Calculated properties

monoclinic HgZn₂Te₃ (010) [Cc, #9], sites: 1 by the study of adsorption in the RPA (on RPBE's orbitals and r2SCAN+rVV10's structures) → adsorption energy of CO in the RPA -0.11 eV
hexagonal ScBC (0001) [P6₃/mmc, #194] by RPA, on RPBE's structures → adsorption energy of CO in the RPA -1.24 eV